Computed values

Q: What does r²SCAN+rVV10 give for the reaction Co* + THF(g) → Co(THF)* at a top Co atom (originally bonded to 5 Cl) on (10-14) CoCl$_2$ surface (cell area 1.49 nm²) (remark: not checked against measurements)?
A: The ΔE of ligand uptake is -1.02 eV.